Simulation summary

With DFT-r2SCAN, we obtain for Ga4AlP5 [No. 44] (remark: doubtful) an electron band mass of 0.34 mₑ.
Calculations on Au2SiS3 [No. 9] with r2SCAN+rVV10 yield an electron band mass of 0.43 mₑ.
With DFT-r2SCAN, we obtain for ZnZrO3 [No. 62] an electron band mass of 0.44 mₑ.
With DFT-HSE06, we obtain for CdZnSn2As4 [No. 82] an electron band mass of 0.03 mₑ.
Calculations on Mg3Se2Te [Imm2] with rMGGAC (remark: doubtful) yield an electron band mass of 0.42 mₑ.
With DFT-r2SCAN, we obtain for SrTiCl6 [No. 166] an electron band mass of 3.13 mₑ.
Calculations on LaYV2O8 [I-4] with SOGGA yield an electron band mass of 1.98 mₑ.
Calculations on K3RbZnAs2 [No. 160] with MN15-L yield an electron band mass of 0.26 mₑ.
Calculations on BaPbSn2F8 [No. 44] with HLE17 yield an electron band mass of 1.53 mₑ.
Calculations on Sc2SeS2 [No. 6] with vdW-DF2 yield an electron band mass of 0.93 mₑ.
With DFT-PBEsol, we obtain for BaAg2SnS2Te2 [No. 5] an electron band mass of 0.80 mₑ.
Calculations on BaSrAg2Te2F2 [P4mm] with DFT-r2SCAN yield an electron band mass of 0.27 mₑ.
With DFT-r2SCAN, we obtain for AgZnAsO4 [No. 82] an electron band mass of 0.35 mₑ.
With DFT-r2SCAN, we obtain for Y2Se3 [C2/m] (remark: doubtful) an electron band mass of 0.41 mₑ.
Calculations on MgZn3Se4 [No. 215] with DFT (LDA) yield an electron band mass of 0.11 mₑ.
Calculations on CsRbCdZrO4 [No. 82] with TASK yield an electron band mass of 0.62 mₑ.